Computed values

## splitting of Ru(CO)$_2$* into Ru(CO)* + CO* on the mixed aluminum/ruthenium-terminated RuAl(110) surface
RPBE//rev-vdW-DF2 results
intrinsic activation energy of the surface step, from the adsorbed reactant: 0.19 eV

## AbA CaC AbA BcB CaC AbA-stacked 6-layer WSe$_2$, sites labeled bottom to top, uppercase for anions and lowercase for cations
r2SCAN+rVV10 results
remark: not checked against measurements
VB edge position at Γ relative to E$_{vac}$ on the upper side: -5.142 eV
layer-resolved VBM weight (layer 1, numbered bottom to top): 0.00 %
layer-resolved VBM weight (layer 2, numbered bottom to top): 2 %
layer-resolved VBM weight (layer 3, numbered bottom to top): 9 %
layer-resolved VBM weight (layer 4, numbered bottom to top): 30 %
layer-resolved VBM weight (layer 5, numbered bottom to top): 44 %

## thermal-mode ALD of NiAl, step 1 Ni(CO)$_4$, step 2 Al(C$_2$H$_5$)$_3$, on the Al-terminated NiAl(100) growth surface, doses: 10 Pa for 2 s then 100 Pa for 10 s, with 5 s purges
a mean-field microkinetic model on rev-vdW-DF2 (worse than guessing on published processes) results
remark: this model missed its lab check; growth from the precursor alone may be false; the model has no sink for the precursor's carbon, so any that stays limits growth; saturation is unsure, as dense layers rebuild the surface; unlimited, CVD-like growth from an endless supply of gas, off the film's composition, with solid C favoured; the amount may depend on the film's assumed reach; the co-reactant alone keeps depositing its own metal; not yet steady
net growth per cycle (GPC) of Al at 300 °C: 1200 atoms/nm²
net growth per cycle (GPC) of Ni at 300 °C: 320 atoms/nm²
net growth per cycle (GPC) of Al at 400 °C: 2200 atoms/nm²
net growth per cycle (GPC) of Ni at 400 °C: 110 atoms/nm²

## hafnium dioxide (Pca2$_1$, No. 29), complex formed by an oxygen interstitial and a titanium atom occupying a hafnium lattice site, charge -1, spin 1/2, about C1 symmetry, nucleus: O with 1 O at 2.02 Å and 3 Hf at 2.06 to 2.35 Å, part of the defect and with the most spin
PBEsol on HSE06 geometries results
remark: this charge is never the stable one; the electron may be partly the host's own
¹⁷O isotropic hyperfine coupling constant: -38.9 MHz
¹⁷O anisotropic HFCC A$_{aniso}$ (A∥ = A$_{iso}$ + 2A_aniso): -73.8 MHz
oxygen-17 quadrupole coupling constant (QCC): -6.11 MHz
spin density integrated over the atom's Voronoi cell: 0.461 electrons

## reaction Sc(MeCp)3(g) + SiH3CH3(g) → ScSi(s) + 3 cyclo[C(CH2)CHCHCHCH](g) + 5/2 H2(g) + CH4(g)
rev-vdW-DF2 results
remark: this method missed its lab check, putting depositions too far uphill
reaction energy without zero-point or thermal corrections: 5.14 eV
Gibbs free energy of reaction at 200 °C and 1 bar partial pressure of each gas: 1.78 eV
Gibbs free energy of reaction at 300 °C and 1 bar partial pressure of each gas: 1.18 eV
Gibbs free energy of reaction at 400 °C and 1 bar partial pressure of each gas: 0.58 eV

## non-crystalline In–Ga–Zn oxide with [In]:[Ga]:[Zn] = 1:1:2, Zn atom (bonded to 4 O; 2.09 Å from the defect) at an O vacancy (charge 0; the missing O was bonded to 1 Ga and 2 Zn; nearest metals Zn at 1.6 Å, Ga at 1.6 Å, Zn at 2.1 Å, Zn at 3.3 Å and Ga at 3.3 Å)
HSE06 on r2SCAN geometries results
remark: such values missed their lab check; a learned potential made the glass; includes a lasting rearrangement of the glass
⁶⁷Zn quadrupole coupling C_Q (eQV_zz/h): 26.1 MHz

## W-doped cubic SrTiO$_3$ (Pm-3m) with 3.7% of the Ti sites substituted (6.2×10²⁰ cm⁻³), neutral dopants on a regular lattice, r2SCAN cell of the dopant-free crystal, SOC off
TASK on r2SCAN geometries results
remark: not checked against measurements
free electrons per dopant: 2

## amorphous indium gallium oxide with an atomic In:Ga ratio of 1:1, In atom (neighbours O at 2.02, 2.05, 2.09 and 2.18 Å; nearest metal Ga at 3.10 Å; 2.2 Å from the defect) at an O vacancy with one H 3.1 Å away (charge 0; as H on metal; the missing O was bonded to 1 In and 2 Ga; the metals nearest to the vacant site are Ga at 1.9 Å, Ga at 2.2 Å, In at 2.2 Å, Ga at 2.6 Å and Ga at 3.5 Å)
LAK on r2SCAN geometries results
remark: a learned potential made the glass; it may ionize in a larger cell; this form is never the stable one in HSE06
s-channel spin population in the atom's projector augmented-wave sphere: 0.015 electrons
l = 1 projected spin population in the atom's PAW augmentation sphere: 0.013 electrons
l = 2 spin population in the atom's PAW augmentation sphere: 0.007 electrons

## reaction MoO2(acac)2* → MoO2(acac)* + acac* on Mo(110) precovered with 14.3 Zn per nm², 1.75 nm² cell, acac: acetylacetonate
rev-vdW-DF2 results
remark: DFT didn't follow the whole path
molybdenum-oxygen distance in the activated complex (bond being broken): 3.06 Å
rigid-slab imaginary frequency at the first-order saddle point, given as a positive number: 54 cm⁻¹
total net Bader charge of the adsorbed species in the TS geometry: -1.24 e
zero-point vibrational energy correction to the forward reaction barrier: -0.06 eV

## glassy InGaZnO$_4$, In atom (bonded to 5 O; 2.20 Å from the defect) at an O vacancy (charge +2; the missing O was bonded to 1 In and 2 Zn; nearest metals Zn at 2.0 Å, In at 2.2 Å, Zn at 2.4 Å, Ga at 2.7 Å and Ga at 2.7 Å)
LAK on r2SCAN geometries results
remark: such values missed their lab check, which had only other elements; a learned potential made the glass; the sign means little, as η is near 1
QCC C_Q for In-115: 257 MHz

## I transfer from adsorbed SiIOCH(CH$_3$)$_2$ to the Si/Ti-terminated C54-TiSi$_2$(131) surface (unit cell with a < b < c) to give SiOCH(CH$_3$)$_2$* and I*
rev-vdW-DF2 results
silicon-iodine distance in the activated complex (bond being broken): 3.27 Å
rigid-slab imaginary frequency at the first-order saddle point, given as a positive number: 15 cm⁻¹
total net Bader charge of the adsorbed species in the TS geometry: -0.72 e
zero-point vibrational energy correction to the forward reaction barrier: -0.01 eV

## 4H-carborundum, complex formed by a fluorine interstitial and a magnesium atom occupying a silicon lattice site, 4H polytype, charge +1, C1 but nearly Cs symmetry, local vibrational mode: the highest of 5, mostly of atoms other than the defect's F and Mg, in a phonon gap
r2SCAN results
remark: the ground state's spin is unsure
kinetic energy fraction of the mode localized on a C neighbor at 2.23 Å from the defect Mg: 0.70
kinetic energy fraction of the mode localized on a Si neighbor at 2.58 Å from the defect Mg: 0.06
kinetic energy fraction of the mode localized on a Si neighbor at 2.57 Å from the defect Mg: 0.05